Simulation summary

According to PBEsol+D3(BJ), a Sb-for-As substitution (site 3 of 4) in indium gallium aluminum arsenide In2Ga2Al3As7 (Cm, no. 8) (1 out of 14) (remark: doubtful: it includes the strain energy of another functional's geometry) has an energy of substitution of 0.74 eV.
According to vdW-DF3-opt1, the (101) surface of Zr4CoGa (P4/mcc) (8.3 Å film) (remark: doubtful: it includes the strain energy of another functional's geometry) has a surface formation energy of 1.90 J/m2.
At the optB88-vdW level, Cu2CoPbSe4 (Fmm2) shows a magnetic moment of 0.23 μB/atom.
According to r2SCAN+D3(BJ), a Bi-for-Te substitution in K3TaSeTe3 (R3m, no. 160) (1 out of 12) (remark: doubtful: it includes the strain energy of another functional's geometry) has an energy of substitution of 2.44 eV.
According to HSE06+D3(BJ), a freestanding sheet of platinum tin niobium sulfide PtSn2Nb2S10 (Cm, no. 8) (number of layers: 1) has a computed smallest valence-to-conduction band gap at the same k-point of 0.456 eV.
At the PBEsol level, InGa2AsSb2 (Imm2, no. 44) shows a bulk modulus B_0 of 53 GPa.
According to OFR2, a neutral Hf-on-Y antisite in Y2HfIr3 (P4/mmm) (24-atom cell, from the pure elements) (remark: doubtful: it includes the strain energy of another functional's geometry) has a defect formation energy of 0.15 eV.
According to r2SCAN, PdAg5 intermetallic (Cmmm, no. 65) has a volume per atom of 16.8 Å3/atom.